Formula, System, Functional, Remark, Reaction energy (each species adsorbed separately) [eV]
C5H6(ad) → C5H5(ad) + H(ad) on the (0001) facet of Ru, -, optB88-vdW//rev-vdW-DF2, not checked against measurements, -0.63
BH3* → BH2* + H* on Mo(110) precovered with 10.7 O/nm², A = 1.12 nm², optB88-vdW//rev-vdW-DF2, "not checked against measurements; the layer rearranges into a higher form than its reference, and a lower one may exist; the layer rearranges into a lower form than its reference; the layer has a lower arrangement that the search missed", -0.27